DFT results

crystal & space group & case & method & remark & result \\
\hline
the aqueous equilibrium [Ga(OH)(H2O)5]²⁺ ⇌ [Ga(OH)2(H2O)4]⁺ + H⁺ & - & - & ωB97M-V/C-PCM//B3LYP-D4 with no outer waters and a literature proton hydration energy & the same calculation in ωB97M-V/SMD missed its lab check & −log₁₀ Ka (T = 25 °C) -6.1 \\
HZO & Cmmm & Bi_Zr & r2SCAN with HSE06 band edges & spin-orbit coupling matters here, and is left out; the host's gap may be too narrow; this method missed its lab check & ε(+1/-1) − Ev 1.94 eV; Ec − ε(+1/-1) 3.36 eV \\
amorphous multicomponent oxide with In, Ga and Zn cations in a mole ratio of 1:3:2 & - & Zn atom (with a share of the trapped electrons; neighbours O at 1.99, 2.08 and 2.16 Å; nearest metal Ga at 2.52 Å; 1.64 Å from the defect) at an O vacancy (charge 0; the missing O was bonded to 1 In, 1 Ga and 1 Zn; nearest metals Ga at 1.4 Å, Zn at 1.6 Å, In at 2.4 Å, Ga at 3.1 Å and In at 3.4 Å) & LAK ΔSCF on r2SCAN geometries & not checked against measurements; a learned potential made the glass & zinc 2p core-level binding energy minus its mean value in the film without defects -0.16 eV \\
isolated Ni_ad on pseudomorphic Ni_2ML/Cu(111) & - & - & DFT (PBEsol) & the added element's arrangement is assumed & nearest Ni neighbor distance at the minimum-energy binding site 2.25 Å; adsorption height at the most stable site, measured from the clean surface's topmost atom 1.65 Å; Bader charge at the most stable site 0.07 e; adatom local spin magnetic moment, magnitude, by Hirshfeld analysis at the energetically most favorable site 0.89 Bohr magnetons; ΔE(hcp − fcc) -0.012 eV \\
Mo & Im-3m & V migration by the vacancy mechanism, path: the lowest for long-range travel, on Mo's site, paired with a vacancy of Mo & DFT (r2SCAN) & a rival form or path lies close; the same calculation in PBEsol missed its lab check & lowest eigenvalue of the saddle-point elastic dipole tensor relative to the orientation-averaged ground state (positive for lattice expansion) -1.6 eV; intermediate principal value of the saddle-point elastic dipole tensor relative to the orientation-averaged ground state (positive = expansive) 4.1 eV; maximum eigenvalue of the elastic dipole difference P_saddle − ⟨Pgs⟩, with ⟨ ⟩ the average over orientations (positive = expansive) 4.1 eV \\
amorphous oxide of Ga and Zn in the atomic ratio 1:2 & - & O atom (bonded to 1 Ga and 2 Zn; 3.32 Å from the defect) at an O vacancy (charge +2; the missing O was bonded to 4 Zn; nearest metals Zn at 2.2 Å, Zn at 2.6 Å, Zn at 3.0 Å, Ga at 3.1 Å and Zn at 3.2 Å) & DFT (r2SCAN) & not checked against measurements; a learned potential made the glass; without the cell's charged background, about 0.2 eV higher per unit of positive charge; with the core hole its sign may differ & ΔEB(O 1s, initial state) with respect to the pristine-film O average 0.16 eV; O 1s binding energy shift without final-state effects, relative to the same atom in the absence of the defect 0.16 eV \\
4H-silicon carbide & - & Ar_i & r2SCAN with HSE06 band edges & the carriers may be the host's own; a lower state may be missing; such peaks were too low in GaN & luminescence peak if a centre of charge 0 captures a hole radiatively 1.13 eV \\
gaseous Mo(OHCH2O)(OH)I2 & - & - & r2SCAN-D4//ωB97X-D3(BJ) & the singlet is spin-contaminated, so the true gap may be twice this & energy of the singlet state with respect to the triplet state 42.7 kJ mol⁻¹ \\
SiI adsorbed on the Si-terminated C54-TiSi2(111) surface precovered with 17.6 Si atoms/nm² & - & in-plane cell area 1.36 nm² & rev-vdW-DF2 & the surface itself rearranges; the layer rearranges into a lower form than its reference; the layer has a lower arrangement that the search missed; the search may have missed a lower arrangement of the layer & adsorbate net charge from Bader charge analysis -0.14 e; ΔΦ_ads 0.21 eV; maximum harmonic vibrational wavenumber of the adsorbate 355 1/cm \\
amorphous-phase InGaZnO4 & - & In atom (neighbours O at 2.02, 2.08, 2.10, 2.10 and 2.36 Å; nearest metal Ga at 3.20 Å; 3.57 Å from the defect) at interstitial H (charge 0; as H on metal; nearest metals Zn at 1.7 Å, Zn at 1.7 Å, Ga at 3.1 Å, Ga at 3.2 Å and Zn at 3.4 Å) & HSE06 on r2SCAN geometries & a learned potential made the glass; the structure isn't a minimum in HSE06; this method's Ga and In couplings were 30 to 70% too small in two measured radicals; the isotropic part lacks core polarization; this form is never the stable one in HSE06 & isotropic hyperfine constant A_iso of ¹¹⁵In -19.7 MHz; principal value of A(¹¹⁵In) with the smallest magnitude -19.4 MHz; principal ¹¹⁵In hyperfine coupling constant of intermediate magnitude -19.4 MHz; principal hyperfine parameter Aii of ¹¹⁵In (largest in magnitude) -20.4 MHz \\
bare Ru(0001) & - & Si atom (in SiH; bonded to H, and to 3 Ru of the surface) of the adsorbed product of the step SiH3(NiPr2) → SiH3* + NiPr2*, coverage 0.99 per nm² & RPBE ΔSCF on r2SCAN+rVV10 geometries & not checked against measurements; the product may have lower forms & chemical shift of the silicon 2p3/2 binding energy relative to silicon bound to 3 H and N in SiH3(NiPr2) vapour, after adding the work function that the surface has before adsorption -1.65 eV \\
adsorbate-free Al(111) & - & reaction SiMe3* → SiMe2* + Me* (further dissociation; following SiMe3(NMe2) → SiMe3* + NMe2*; the grafted Si is bonded to one Al of the surface), A = 1.10 nm² per surface cell & r2SCAN+rVV10 & - & R(Si-C) in the transition-state geometry, bond broken 2.52 Å; lower bound on the imaginary mode frequency at the first-order saddle point 251 1/cm \\